orthorhombic InSb(010) slab (space group Pmmn), 12.2 Å film by optB86b-vdW → average DOS within approximately ±0.2 eV of the Fermi level 0.575 states/eV per atom
zincblende SiGe(110) slab, 9.9 Å film, hydrogen-capped by LDA → calculated VBM–CBM gap 0.95 eV; vs expt.: Si0.5Ge0.5 (alloy, amorphous): optical gap 1.45 eV (film, hydrogenated a-Si,Ge:H, about 50 at.% Ge, glow discharge, Tauc plot)